Calculated properties

r2SCAN on r2SCAN+rVV10 geometries run on free-standing (011) slab of polar orthorhombic (Pca21) HfO2 with 8 cation layers, polar axis c, with 1 × (3 O replaced by 2 N) on each face per 37 Å² cell (remark: not checked against measurements; includes the effect of the field from its faces' net charge) finished: excess energy normalised to surface area, averaged over both sides, taking the crystal and free NH3 and H2O at 0 K as zero = 3.760 J m⁻², relative energy ΔE with the bulk m-phase (P21/c) and isolated NH3 and H2O at 0 K as reference states = 1151.1 meV per cation
HSE06 on r2SCAN+rVV10 geometries run on free-standing (011) slab of polar orthorhombic (Pca21) Hf0.5Zr0.5O2 with 8 cation layers, polar axis c, Hf and Zr in alternate planes, with 2 × (OH⁻ added on the positive face and H⁺ added on the negative face) per 37 Å² cell (remark: not checked against measurements; includes the effect of the field from its faces' net charge) finished: surface excess energy per unit area relative to the parent crystal and gaseous H2O at 0 K, averaged over both sides = 1.061 J m⁻², relative energy (references: bulk monoclinic P21/c and free H2O, 0 K) = 376.8 meV per cation
r2SCAN on r2SCAN+rVV10 geometries run on free-standing (010) slab of polar orthorhombic (Pca21) ZrO2 with 2 cation layers, polar axis c, with 2 × (O replaced by 2 F) on each face per 27 Å² cell (remark: not checked against measurements; the film left that phase as it relaxed, and what it became depends on the search) finished: excess energy normalised to surface area, averaged over both sides, taking the crystal and free HF and H2O at 0 K as zero = -1.566 J m⁻², relative energy ΔE with the bulk m-phase (P21/c) and isolated HF and H2O at 0 K as reference states = -1260.7 meV per cation, magnitude of the vacuum-level offset between the two faces = 0.00 eV
PBEsol on r2SCAN+rVV10 geometries run on a free-standing (10-10) film of 2 cation layers cut from wurtzite (P63mc) GaN, bare (remark: not checked against measurements; the film left that phase as it relaxed, and what it became depends on the search) finished: surface excess energy per unit area relative to the parent crystal, averaged over both sides = 1.550 J m⁻², ΔE vs. bulk WZ (P63mc) = 799.3 meV per cation, magnitude of the vacuum-level offset between the two faces = 0.00 eV